Calculated properties

compound  symmetry  method  color coordinate L*  a*  b* coordinate in CIELAB colour space  colour coordinate C* (CIELAB)
Ga₆ZrSc₅  Cmmm  r2SCAN meta-GGA  81  0.00  3  3
BaIn2Sb  P4mm  r²SCAN+rVV10  76  -2  -5  5
CoZr₃  Cmcm  r2SCAN meta-GGA  81  -2  3  4
SbP₂  C2/m  r²SCAN+rVV10  66  3  -1  4